First-principles data

[MACE-MPA-0 (machine-learned potential)] Cr2HF (P-4m2) (remark: not the ground state; doubtful: it relaxed to a cell whose proportions differ from the given one's by over 8%): lowest zone-center optical phonon frequency (negative if imaginary) = -118.0 cm⁻¹
[DFT (PBE)] Na2YAuF6 (Fm-3m): lowest zone-center optical phonon frequency (negative if imaginary) = -125.5 cm⁻¹
[PET-MAD-S 1.6 (machine-learned potential)] rutile-type ZrO2 (P42/mnm), +3.6% biaxial strain in the (001) plane: lowest zone-center optical phonon frequency (negative if imaginary) = 124.7 cm⁻¹
[MACE-MPA-0 (machine-learned potential)] TaSbSe5 (I4mm): lowest zone-center optical phonon frequency (negative if imaginary) = -39.68 cm⁻¹
[DFT (PBE)] tin (Sn) (P63/mmc): lowest zone-center optical phonon frequency (negative if imaginary) = 25.58 cm⁻¹
[PBE+D3(BJ)] trigonal Te (P3221), +3.6% uniaxial strain along [0001], other dimensions held: lowest zone-center optical phonon frequency (negative if imaginary) = 77.28 cm⁻¹
[DFT (PBEsol)] SrCaAsCl (Pmmm): lowest zone-center optical phonon frequency (negative if imaginary) = 55.20 cm⁻¹
[PET-OMAD-S+D3(BJ) (machine-learned potential)] O1-nickel dioxide (P-3m1), under biaxial strain of -1.5% in the (0001) plane: lowest zone-center optical phonon frequency (negative if imaginary) = 498.7 cm⁻¹